{"compound": "pair of neutral K and Mo atoms in vacuum", "system": "spin-polarized (unrestricted), lowest state found", "method": "scalar-relativistic r2SCAN", "Nα − Nβ at R = 0.25 Å": 3, "Nα − Nβ at R = 0.3 Å": 5, "Nα − Nβ at R = 0.35 Å": 3, "Nα − Nβ at R = 0.4 Å": 3, "Nα − Nβ at R = 0.45 Å": 3, "Nα − Nβ at R = 0.5 Å": 1}
{"compound": "Al(acac)(N(CH3)2)2 on the mixed Al/Co termination of CoAl(110)", "system": "acac: acetylacetonate", "method": "RPBE//rev-vdW-DF2", "remark": "the same calculation in rev-vdW-DF2 missed its lab check", "adsorbate binding energy (negative = attractive) [eV]": 0.32, "reaction energy of formation from solid aluminum and the gases CH4, H2O, NH3 and H2 [eV]": 9.19}
{"compound": "pristine (010) facet of Pnma NiSi (smallest lattice constant b)", "system": "surface Ni atom (bonded to 5 Si, and to W of the adsorbate; 0.1 Å below the adsorbate-free surface's top heavy atom) beside reacted WCl6 (split into Cl4W (on Ni and Si) and 2 × Cl (on Si)), surface coverage 0.89 nm⁻²", "method": "RPBE ΔSCF on r2SCAN+rVV10 geometries", "remark": "its lab check passed, but had no case like this; the thin slab distorts; the surface is metastable, as it has a lower form; its calibration, in a metal, may not carry over; other products may be lower", "Ni 2p3/2 XPS peak position on a Fermi-referenced binding-energy scale calibrated with one measured line [eV]": 853.19}
{"compound": "GaInO₄Zn", "space_group": "P2/m", "system": "Tc-on-Ga substitution, spin-1 center with charge +2 and pseudo-Cs symmetry, Ga/Zn row-ordered model", "method": "PBEsol on HSE06 geometries", "total gallium spin population [electrons]": 0.01, "total indium spin population [electrons]": 0.02, "total oxygen spin population [electrons]": 0.61, "total technetium spin population [electrons]": 1.34, "total zinc spin population [electrons]": 0.02}
{"compound": "amorphous SiO2 with 4.1 OH per 100 Å² of surface", "system": "reaction [C2H3O2]* + RuCp2 → C5H5* + [C2H3O2]Ru(C5H5) (RuCp2 = bis(cyclopentadienyl)ruthenium) at a full inhibitor layer of acetic acid (bound by AcOH + OH* → C2H3O2* + H2O; 3.4 per nm²), less one molecule per cell,, A = 1.45 nm², P = 10 Pa", "method": "transition-state theory on optB88-vdW//r2SCAN+rVV10", "remark": "not checked against measurements; from a constrained structure, not a true saddle; one patch of a glass that a learned potential made; the slab has a lower form; with estimated vibrations", "common logarithm of the forward reaction rate coefficient (per second, from the adsorbed state) at 250 °C": -14.6}
{"compound": "Cl adatom on a bare Ti(0001) slab", "system": "coverage of 0.84 nm⁻²", "method": "rev-vdW-DF2", "remark": "the program warned about an electronic state", "shortest Cl-Ti bond length between adsorbate and surface [Å]": 2.50}
{"compound": "splitting of surface-bound SiCl2F into surface-bound SiCl2 and one fluorine adatom on the molybdenum/silicon-terminated (110) face of tetragonal MoSi2", "method": "r2SCAN+rVV10//rev-vdW-DF2", "remark": "not checked against measurements", "ΔE_rxn (species adsorbed separately) [eV]": 0.68}
{"compound": "H–Si(110) (one Si–H bond per top-layer atom)", "system": "surface Si atom (bonded to H and 3 Si; 2.0 Å below the adsorbate-free surface's top heavy atom) beside reacted F2 (split into 2 × F (on Si)), surface coverage 0.80 nm⁻²", "method": "r2SCAN on r2SCAN+rVV10 geometries", "remark": "other products may be lower", "ground-state QTAIM charge of Si [e]": 0.54, "net Bader charge of the core-ionized silicon atom, core-hole charge included [e]": -0.76}
{"compound": "gas-phase dissociative ionization e⁻ + SnH2(thf) → SnH2⁺ (as loosely held pieces) + THF + 2 e⁻", "system": "thf: tetrahydrofuran", "method": "ωB97M-V//ωB97X-D3(BJ)", "remark": "not checked against measurements", "reaction threshold energy from thermochemistry at 0 K [eV]": 8.43}
{"compound": "amorphous Ga-Zn-O with Ga:Zn = 5:1", "system": "O atom (bonded to 3 Ga at 1.86 to 1.97 Å), quenched, defect-free, sample ID 1", "method": "r2SCAN with semicore states", "remark": "such values missed their lab check; a learned potential made the glass", "electric quadrupole coupling constant C_Q of the O-17 nucleus [MHz]": 5.63}
{"compound": "CH3NC(CH2)O* + O* -> CH3NC(CH)O* + OH* on Ru (10-11)", "method": "rev-vdW-DF2", "breaking C-H bond distance at the TS [Å]": 1.45, "H-O bond length in the transition state (forming bond) [Å]": 1.29, "modulus of the imaginary harmonic frequency of the transition structure on a rigid slab [1/cm]": 1487, "net charge on the adsorbate at the saddle point (Bader partitioning) [e]": -1.39, "ZPE correction to the forward barrier [eV]": -0.14}
{"compound": "gas-phase reaction Ru(C6H6) + Si(NH2)4 → RuH(NHSi(NH2)3)(C6H6)", "system": "second reactant: a molecular model of an amino group; surface modeled: silicon nitride", "method": "ωB97X-D3(BJ)", "bond distance d(H–N) (reactant 2, reacting bond) [Å]": 1.01, "MBO of the reacting H–N bond in reactant 2": 0.95}